Q: What does transition-state theory on optB88-vdW//r2SCAN+rVV10 give for H2O adsorbed on a full inhibitor layer of butanal (bound by butanal → C4H7O* + ½ H2; 4.0 per nm²) on bare W(110) (1.48 nm² cell, gas at 10 Pa) (remark: r2SCAN+rVV10 missed its lab check on layers' densities and losses)?
A: The log10 θ_eq of the intact molecule at 250 °C, neglecting reactions is -7.2.

Task: estimate the transition-state theory on ωB97M-V//r2SCAN+rVV10 result for Hf(NO3)4 adsorbed on amorphous TiO2 with 4.1 OH per nm² (1.46 nm² cell, gas at 10 Pa) (remark: not checked against measurements; one patch of a glass that a learned potential made).
Answer: log10 θ_eq of the intact molecule at 250 °C, neglecting reactions -0.1

Task: estimate the transition-state theory on r2SCAN+rVV10 result for MoO2Cl2 adsorbed on a full inhibitor layer of butanal (bound by butanal → C4H7O* + ½ H2; 3.8 per nm²), less one molecule per cell, on pristine Ru(0001) (1.57 nm² surface unit cell, gas-phase pressure of 10 Pa) (remark: not checked against measurements; with estimated vibrations).
Answer: log10 θ_eq of the intact molecule at 400 °C, neglecting reactions 0.0

Q: What does transition-state theory on optB88-vdW//r2SCAN+rVV10 give for trimethylamine adsorbed on methylated amorphous SiO2 (a model of SiOCH), with 2.8 Si-CH3 and 1.4 OH per nm² (1.45 nm² cell, gas at 10 Pa) (remark: not checked against measurements; one patch of a glass that a learned potential made; the slab may have a lower form)?
A: The log10 θ_eq of the intact molecule at 250 °C, neglecting reactions is -3.8.

Task: estimate the transition-state theory on HSE06-D3(BJ)//r2SCAN+rVV10 result for tetrakis(ethylmethylamido)hafnium adsorbed on a full inhibitor layer of acetic acid (bound by AcOH + NH2* → C2H3O2* + NH3; 4.3 per nm²) on a-Si3N4 slab terminated by NH2 (4.3 nm⁻²) and NH (4.3 nm⁻²) (1.16 nm² surface unit cell, gas-phase pressure of 10 Pa) (remark: not checked against measurements; crowded by its periodic images; one patch of a glass that a learned potential made; the slab has a lower form; with estimated vibrations).
Answer: log10 θ_eq of the intact molecule at 250 °C, neglecting reactions -7.9

Q: What does transition-state theory on ωB97M-V//r2SCAN+rVV10 give for HfCl4 adsorbed on hydroxylated monoclinic ZrO2(-111) facet bearing 4.5 bridging OH groups per square nanometer (1.33 nm² surface unit cell, gas-phase pressure of 10 Pa) (remark: not checked against measurements; includes a rearrangement of the surface)?
A: The log10 θ_eq of the intact molecule at 250 °C, neglecting reactions is 0.0.

Q: What does transition-state theory on rev-vdW-DF2//r2SCAN+rVV10 give for methoxo(methyl)bis(methylcyclopentadienyl)hafnium adsorbed on (3 NH2 + 1 NH3) per 4 top Al atoms on AlN(0001) (1.00 nm² surface unit cell, gas-phase pressure of 10 Pa) (remark: not checked against measurements; the polar slab has an unscreened field)?
A: The log10 θ_eq of the intact molecule at 250 °C, neglecting reactions is -8.0.

Q: What does transition-state theory on r2SCAN+rVV10 give for MoCl5 adsorbed on a full inhibitor layer of butylamine (bound by BuNH2 → C4H10N* + ½ H2; 5.9 per nm²) on pristine Mo(110) (1.54 nm² surface unit cell, gas-phase pressure of 10 Pa) (remark: not checked against measurements; each molecule is taken to wait as the bound ion; it binds more strongly between the inhibitors; the adsorbed precursor is ionized, so this holds only at about one per cell; with estimated vibrations)?
A: The log10 θ_eq of the intact molecule at 400 °C, neglecting reactions is -1.4.